{"formula": "Hf₂ON₂", "sg": "P1, No. 1", "xc": "HSE06", "calculated band gap [eV]": 3.10}